Tl3CuMn2Cl8 (space group P-3m1)
functional: HSE
largest sphere-integrated Mn moment magnitude: 4.28 μB

CsSm2AgS4 (space group Cmcm)
functional: r²SCAN+rVV10
per-atom electron population of the occupied Cs(5p) states: 6.0
mean energy of the filled cesium 5p states measured from the valence band edge: -7.66 eV
per-atom electron population of the occupied Ag(4d) states: 9.7
mean energy of the filled silver 4d states measured from the valence band edge: -3.64 eV
per-atom electron population of the occupied Sm(5d) states: 1.8
per-atom electron population of the occupied S(3p) states: 4.9

chromium cobalt boride Cr₂Co₂₁B₆ (space group Fm3̄m, #225)
functional: r²SCAN
local magnetic moment on Cr: -2.50 μB
local magnetic moment on B: -0.08 μB

KTi5Se8 (space group C2/m)
functional: r²SCAN
formation enthalpy: -1.41 eV per atom

Ti₄WRh₃ intermetallic (space group P4/mmm, #123)
functional: r²SCAN
imaginary part of the interband dielectric function at 0.5 eV: 53
imaginary part of the interband dielectric function at 0.75 eV: 50
imaginary part of the interband dielectric function at 1 eV: 39
imaginary part of the interband dielectric function at 1.25 eV: 39
imaginary part of the interband dielectric function at 1.5 eV: 32
imaginary part of the interband dielectric function at 2 eV: 22

C₃H₉N₉O₂ (space group P2₁, #4)
functional: r²SCAN+rVV10
convex hull distance ΔE_hull: 296 meV atom⁻¹
cohesive energy: 4.18 eV per atom
calculated density: 1.71 g/cm^3

LaAu₃Zn₂ intermetallic (space group Cmcm, #63)
functional: r²SCAN
compression modulus: 85 GPa

BaAg5Ga2 (space group Immm)
functional: r²SCAN
elastic stiffness C11: 76.1 GPa
elastic stiffness C12: 51.8 GPa
elastic stiffness C13: 48.4 GPa
elastic stiffness C22: 116 GPa
elastic stiffness C23: 47.7 GPa
elastic stiffness C33: 91.2 GPa

Mo2N (space group Pbcn)
functional: r²SCAN
abs. cross section per particle volume (small sphere in water, 400–700 nm): 11 μm²/μm³
abs. cross section per particle volume (small sphere in water, 700–1350 nm): 3.8 μm²/μm³

Mg₃HfAu₄ intermetallic (space group P4/mmm, #123)
functional: r²SCAN
total magnetic moment per atom: 0.00 μ_B/atom

ScAuGa intermetallic (space group P6̄2m, #189)
functional: r²SCAN
formation enthalpy: -0.80 eV per atom

LaAuCd₂ intermetallic (space group Cmcm, #63)
functional: r²SCAN
unscreened intraband plasma energy: 3.54 eV
minimum unscreened plasma energy over polarizations: 3.19 eV
lowest plasmon energy: 8.81 eV
−Re(ε)/Im(ε) at a wavelength of 633 nm: 0.16
solar absorptance of an opaque sample: 40 %
T_vis of a 10 nm film: 21 %

Pd₆PtCu₅ intermetallic (space group P2/m, #10)
functional: r²SCAN
per-atom electron population of the occupied Pd(4d) states: 9.4
mean energy of the filled palladium 4d states measured from the Fermi level: -2.68 eV
per-atom electron population of the occupied Pt(5d) states: 9.0
mean energy of the filled platinum 5d states measured from the Fermi level: -3.14 eV
per-atom electron population of the occupied Cu(3d) states: 9.8
mean energy of the filled copper 3d states measured from the Fermi level: -2.17 eV

Ca₈PdGa₂ intermetallic (space group C2/m, #12)
functional: r²SCAN
calculated band gap: 0.00 eV

Au3Ge2Sb2 (space group P-1), 121Sb Mössbauer spectrum
functional: r²SCAN
Sb isomer shift relative to InSb: -2.03 mm/s
Sb quadrupole coupling constant: 3.70 mm/s
principal component of the electric field gradient at the antimony site: -8.45 ×10²¹ V/m²
antimony electric field gradient (EFG) asymmetry parameter: 0.11

KTlBaF6 (space group P-31c)
functional: HSE
calculated direct band gap: 5.77 eV
calculated electronic band gap E_g with SOC included: 5.72 eV
calculated lowest direct energy gap with spin–orbit effects: 5.72 eV